Computed values

hydroxylated α-Al2O3(0001) (15.3 bridging OH/nm²), surface O atom (bonded to H and 2 Al, and to Zr of the adsorbate; 0.1 Å above the adsorbate-free surface's top heavy atom) beside the adsorbed product of the step O-H* + O-ZrCl3* → (O)2ZrCl2* + HCl (earlier: ZrCl4 binds at O-H and loses Cl as HCl), adsorbed at an areal density of 0.73/nm² / r2SCAN on r2SCAN+rVV10 geometries (remark: the product may have lower forms) / O Bader charge (ground state): -1.47 e / Bader charge on O in the core-hole state, including the charge of the hole: -0.92 e
α-cristobalite SiO2(101) surface with 4.9 single silanol groups per nm², surface O atom (bonded to H and Si, and to Hf of the adsorbate; level with the adsorbate-free surface's top heavy atom) beside the adsorbed product of the step O-H* + HfCp(NMe2)3 → O-Hf(NMe2)3* + CpH, adsorbed at an areal density of 0.61/nm² / r2SCAN on r2SCAN+rVV10 geometries (remark: the product may have lower forms) / O Bader charge (ground state): -1.49 e / Bader charge on O in the core-hole state, including the charge of the hole: -1.05 e
bare, unpassivated (001) surface of the monoclinic polymorph of HfO2, O atom (bonded to C, and to Hf of the surface; accepting an H bond from O) of intact adsorbed acetylacetone (enol), adsorbed at an areal density of 0.95/nm² / r2SCAN on r2SCAN+rVV10 geometries (remark: the surface is metastable, as it has a lower form; at best metastable, as a reacted form is lower; a bond of the surface opens) / O Bader charge (ground state): -1.27 e / Bader charge on O in the core-hole state, including the charge of the hole: -0.74 e / ΔN_Bader of the adsorbate (core-hole state minus ground state, overestimates charge transfer): 0.25